When W3RhP2 [P-62m] is calculated with r2SCAN+rVV10, the volume per atom is 13.9 Å3/atom.